[ωB97M-V/SMD//B3LYP-D4] first transition state in the aqueous cleavage of the Sn-O bond of SnF3-OSi(OH)3 (a cluster model of a silicate of Sn) by H3PO4, 3 further explicit waters, etchant at 1 mol/L, a path on which the metal first binds the new group; at this point: Sn-O forms: WBI(Sn–O_leaving) = 0.58, net atomic charge of the tin centre from intrinsic atomic orbitals = 2.08 e, IAO-derived partial atomic charge on the O being displaced = -1.03 e, Sn-O WBO (bond being formed) = 0.13
[optB88-vdW//rev-vdW-DF2] the reaction Ru(tmm)(CO)3* → Ru(CO)3* + tmm* on Al/Ru-terminated RuAl(110), tmm: trimethylenemethane (remark: the same calculation in rev-vdW-DF2 missed its lab check; DFT didn't follow the whole path): ETS relative to the gas-phase reactant = -2.62 eV
[DFT-r2SCAN] monoclinic HfO2 [P21/c], hydrogen–titanium complex (H(i)–Ti(Hf)), net spin 1 μB at charge -2 and 2 μB at charge -3 (remark: the pair isn't bound at some charges; one charge would lose its carrier to a band; such values missed their lab check): Franck–Condon relaxation energy in charge state -2 after a vertical transition from charge state -3 = 0.81 eV, S (q = -2, from the q = -3 geometry) = 15, 1D effective phonon energy ħΩ, charge -2, -2/-3 CCD = 45 meV, 1D effective phonon energy ħΩ, charge -3, -2/-3 CCD = 39 meV
[DFT-HSE06] V_O–H pair near the SiO2/Al0.25Ga0.75N heterointerface on the polar faces, 1.0 Å into the amorphous SiO2 from interface 1, the metal face, (0001), of Al0.25Ga0.75N against SiO2 (remark: one site in one model; the passivant doesn't stay bonded at the defect): net spin magnetic moment in charge state +3 = 0.00 μB, d(H–O), shortest bond of the H atom, q = +3 = 0.980 Å, IAO atomic charge of H for the defect in charge state +3 = 0.41 e
[ωB97M-V//ωB97X-D3(BJ)] gas-phase dissociation Ru(NMe2)2⁺ → Ru(NMe2) + NMe2⁺ (rearranged) (remark: not checked against measurements): D(0 K) = 2.14 eV
[r2SCAN on r2SCAN+rVV10 geometries] 2H-MoSe2 (P63/mmc) with Ge on 2.08% of the Se sites (6.7×10²⁰ cm⁻³), bulk layered crystal, periodic array of neutral dopants, at the undoped r2SCAN+rVV10 lattice, no spin-orbit coupling (remark: not checked against measurements): ΔE_CBM (doped minus undoped, host cores aligned) = 0.017 eV, retained spectral weight at the conduction band minimum (CBM) = 96 %, Ge contribution to the conduction band minimum = 0.1 %
[DFT-HSE06] ordered Hf0.5Zr0.5O2 [Pc], titanium–carbon complex (Ti(Hf)–C(O)), polar orthorhombic phase, Hf and Zr in alternate (001) planes, charge -1, spin 1/2, on the O site with 2 Hf and 1 Zr at a mean 2.11 Å, about C1 symmetry, nucleus: Zr with 6 O at 2.03 to 2.32 Å and 1 C at 2.27 Å, 2.27 Å from the atom with the most spin (remark: not checked against measurements; this charge is never the stable one): ⁹¹Zr quadrupole coupling constant CQ = 18.1 MHz, EFG asymmetry parameter η = 0.76
[transition-state theory on RPBE//r2SCAN+rVV10] a-Si2N2O (1.7 NH2 nm⁻², 3.4 OH nm⁻², 3.4 NH nm⁻²), etch step (*N)(*O)2Si(NH2) + HF(g) + H2O(g) → (*N)(*O)2SiF + H2O(g) + NH3(g) (HF replacing NH2, with H2O as the proton's relay), at the Si that starts bonded to O at 1.63, O at 1.64, N at 1.71 and N at 1.72 Å, whose 1.71 Å bond breaks, 1.18 nm² cell (remark: r2SCAN+rVV10 missed its lab check on barriers; its edge-sharing tetrahedra may be unusually reactive; one patch of a glass that a learned potential made; one site of one small amorphous model; the surface is metastable, as it has a lower form): decadic logarithm of the barrier-crossing rate constant in s⁻¹ from the adsorbed state at 25 °C = -3.9, decadic logarithm of the barrier-crossing rate constant in s⁻¹ from the adsorbed state at 250 °C = 2.7, decadic logarithm of the barrier-crossing rate constant in s⁻¹ from the adsorbed state at 600 °C = 6.1
[BEEF-vdW on rescaled rev-vdW-DF2 geometries] Si/Ti-terminated C54-TiSi2(131) with one Ti atom at 0.6 Å depth replaced by Mo, axes a < b < c (remark: the same calculation in rev-vdW-DF2 missed its lab check on pure metals): substitution energy of Mo for Ti relative to bulk Mo and bulk Ti = 0.08 eV, impurity segregation energy, E(this site) − E(same site type 4.6 Å deep) = -0.05 eV
[transition-state theory on HSE06-D3(BJ)//r2SCAN+rVV10 with a CCSD(T) cluster correction] NH2/NH-terminated β-Si3N4(0001) (6.0 and 6.0 nm⁻², respectively), reaction N-H* + SiH2Me2 → N-SiHMe2* + H2 (first ligand exchange), 1.50 nm² cell (remark: r2SCAN+rVV10 missed its lab check on barriers): log10 of the barrier-crossing rate in s⁻¹ per vacant site from the gas phase at 100 °C and 1 Torr = -15.5, log10 of the barrier-crossing rate in s⁻¹ per vacant site from the gas phase at 200 °C and 1 Torr = -12.1, log10 of the barrier-crossing rate in s⁻¹ per vacant site from the gas phase at 300 °C and 1 Torr = -9.8, log10 of the barrier-crossing rate in s⁻¹ per vacant site from the gas phase at 400 °C and 1 Torr = -8.2, decadic logarithm of the unimolecular rate constant (s⁻¹) for reaction of the adsorbed complex at 100 °C = -8.7, decadic logarithm of the unimolecular rate constant (s⁻¹) for reaction of the adsorbed complex at 200 °C = -4.3
[RPBE on rescaled r2SCAN geometries] Ru2Al3 [I4/mmm], free-standing 1.09 nm diameter [110] nanowire, 30 atoms per repeat, as Al18Ru12 (remark: functionals differ widely on its moments; its moments gain little, and may vanish with more k-points): density of states at the Fermi level = 0.579 states/(eV atom)
[DFT-HSE06] polar orthorhombic (Pca21) HfO2 with Sc on 6.25% of the cation sites and H on 3.12% of the anion sites, stress-free, one quasi-random Hf30Sc2O62H2 cell (remark: not checked against measurements): lattice parameter a = 5.235 Å, cell parameter b = 5.031 Å, lattice constant c = 5.064 Å
[RPBE + transition-state theory with a kT/h prefactor] Si dangling bond back-bonded to three O atoms near the interface of SiO2 on Si0.75Ge0.25(110) strained to Si, 4.3 Å into the amorphous SiO2 from interface 2, total charge 0, reaction: Si-H + H′2 → Si-H′ + HH′ (remark: one path at one site in one model; the same calculation in HSE06 missed its lab check): log10 of the forward rate constant (s⁻¹) from the ZPE-corrected barrier at 125 °C = -18.6, log10 of the forward rate constant (s⁻¹) from the ZPE-corrected barrier at 400 °C = -5.5, log10 k_−1 (k_−1 in s⁻¹, reverse step, ZPE-corrected) at 125 °C = -16.7, log10 k_−1 (k_−1 in s⁻¹, reverse step, ZPE-corrected) at 400 °C = -4.3
[DFT-r2SCAN] a-GaZnO (Ga:Zn = 2:1), O atom (neighbours Ga at 1.79 Å (which has 4 O), Ga at 1.95 Å (4 O), Zn at 1.99 Å (4 O); 2.53 Å from the defect) at an O vacancy holding one H (charge -1; as H on metal; the missing O was bonded to 3 Ga; nearest metals Ga at 1.5 Å, Ga at 2.0 Å, Zn at 2.7 Å, Ga at 2.8 Å and Zn at 3.4 Å) (remark: not checked against measurements; a learned potential made the glass; metals trap two of the electrons; without the cell's charged background, about 0.2 eV higher per unit of positive charge; with the core hole its sign may differ): O 1s BE shift (initial state only) vs. mean O BE of the defect-free film = -0.70 eV, initial-state O 1s core-level shift (CLS) from the same atom's binding energy in the pristine structure = -0.40 eV
[transition-state theory on r2SCAN+rVV10] α-cristobalite SiO2(101) at a hydroxyl coverage of 4.9 nm⁻² (one OH per silanol Si), reaction B-O-H* + Sn(NMe2)4 → B-O-Sn(NMe2)3* + HNMe2 (next cycle's ligand exchange; following O-H* + BCl3 → O-BCl2* + HCl and then O-BCl2* + H2O → O-BCl(OH)* + HCl and then O-BCl(OH)* + H2O → O-B(OH)2* + HCl; the grafted B is bonded to one O of the surface), 1.63 nm² cell (remark: this method missed its lab check on barriers; a lower path may exist; the products lie above the transition state): decadic logarithm of the unimolecular rate constant (s⁻¹) for reaction of the adsorbed complex at 100 °C = 8.1, decadic logarithm of the unimolecular rate constant (s⁻¹) for reaction of the adsorbed complex at 200 °C = 8.9, decadic logarithm of the unimolecular rate constant (s⁻¹) for reaction of the adsorbed complex at 300 °C = 9.5, decadic logarithm of the unimolecular rate constant (s⁻¹) for reaction of the adsorbed complex at 400 °C = 9.9
[RPBE on r2SCAN geometries] (100) face of Si0.5Ge0.5, 2×1 reconstructed and covered with one hydrogen per dimer atom, after gaining 4.9 HF units per square nanometer, recoil ejection of GeH2SiF3 from the surface, kick along the outward normal to the group GeH2SiF3 as a whole, which has 1 Ge-Si bond to the surface and whose Ge lies 1.66 Å below the highest atom, 1.22 nm² cell at 0 K (remark: not checked against measurements): frozen-fragment dissociation energy for loss of neutral GeH2SiF3 = 2.28 eV
[r2SCAN on HSE06 geometries] wurtzite AlN [P63mc], C on N's site next to S on N's site, charge +1, spin 1/2, about Cs symmetry, nucleus: C with 4 Al at 1.94 to 2.03 Å, part of the defect and with the most spin: Voronoi atomic spin population ρ = 0.630 electrons
[DFT-r2SCAN] rutile GeO2 [P42/mnm], V(O)-mediated Cl(O) diffusion, path: the lowest for long-range travel, charge +1 (remark: not checked against measurements): ΔP_min, lowest principal value of the transition-state elastic dipole tensor less the orientational average of the ground-state one (P > 0 for expansion) = 15.4 eV, middle eigenvalue of ΔP = P_saddle − ⟨P_ground state⟩, with ⟨ ⟩ the average over orientations (positive for lattice expansion) = 22.1 eV, largest principal value of the saddle-point elastic dipole tensor relative to the orientationally averaged ground-state dipole tensor (positive for lattice expansion) = 29.8 eV
[RPBE + transition-state theory with a kT/h prefactor] a Ge dangling bond (backed by two Si and one Ge) near the interface of SiO2 on relaxed Si0.25Ge0.75(001), 0.9 Å into the Si0.25Ge0.75 from interface 1, total charge 0, reaction: Ge-H + HF → Ge-F + H2 (remark: one path at one site in one model; an end point may not be fully relaxed; not checked against measurements): log10 of the forward rate constant (s⁻¹) from the ZPE-corrected barrier at 125 °C = -6.6, log10 of the forward rate constant (s⁻¹) from the ZPE-corrected barrier at 400 °C = 1.6, log10 k_−1 (k_−1 in s⁻¹, reverse step, ZPE-corrected) at 125 °C = 2.6, log10 k_−1 (k_−1 in s⁻¹, reverse step, ZPE-corrected) at 400 °C = 7.0
[rev-vdW-DF2] SiCl4* → SiCl3* + Cl* on the Si-terminated CoSi2(111) surface with 3.4 acac/nm² preadsorbed, 1.49 nm² cell, acac: acetylacetonate (remark: this method missed its lab check on clean surfaces' barriers; the surface itself rearranges; the layer rearranges into a lower form than its reference; the layer has a lower arrangement that the search missed; the barrier may be too high, as the path starts above the reactants' lowest state; counts from the reactant's rearranged layer; the top may be too high, as its layer is in a higher form than the reactant's; the barrier may be too low, as DFT didn't follow the whole path): activation barrier relative to the adsorbed reactant = 1.13 eV
[DFT-HSE06] beta-SiC, nitrogen–carbon complex (N(C)–C(Si)), 3C polytype, charge 0, spin 1/2, about C3v symmetry, nucleus: C with 4 Si at 1.88 to 1.89 Å, 5.12 Å from the atom with the most spin: smallest-magnitude principal component of the carbon-13 HFC tensor = 9.44 MHz, intermediate-magnitude principal value of the ¹³C hyperfine tensor = 9.44 MHz, A(¹³C) principal value (largest in magnitude) = 9.81 MHz, core contribution to A_iso(¹³C) = 0.19 MHz
[HSE06 (relaxed in HSE06)] O-site vacancy in 5:1 In:Sb amorphous oxide (cation atomic ratio), mean over sites (remark: a learned potential made the glass; not checked against measurements): lowest single-hop barrier, charge +2, vacancy moving = 0.54 eV
[r2SCAN ΔSCF on r2SCAN+rVV10 geometries] amorphous InGaZnO4 with 6.9 OH per nm², surface Ga atom (bonded to 3 O, and to N of the adsorbate; 1.0 Å below the adsorbate-free surface's top heavy atom) beside the adsorbed product of the step O-H* + Ta(NtBu)(NEt2)3 → O-Ta(NtBu)(NEt2)2* + HNEt2, coverage 0.86 per nm² (remark: its lab check passed, but had no case like this; one small patch, and a learned potential made the glass; the surface is metastable, as it has a lower form; its calibration, in a metal, may not carry over; the product may have lower forms): Ga 2p3/2 BE (vs. E_vac of the adsorbate-free surface, one-point calibration to experiment) = 1121.95 eV
[DFT-HSE06] epitaxial Al0.25Ga0.75N on GaN(0001) with no misfit strain relaxation, Ga atom (bonded to 4 N at 1.92 to 1.95 Å; 3.8 Å from the defect's centre; 6.2 Å into the GaN from the interface at the Ga face (0001) of GaN) at interstitial H (charge -1; 2.9 Å into the GaN from the interface at the Ga face (0001) of GaN) in a stack (remark: one small model of the interface; the alloy is an ordered stand-in): gallium partial atomic charge (IAO scheme, ground state) = 0.85 e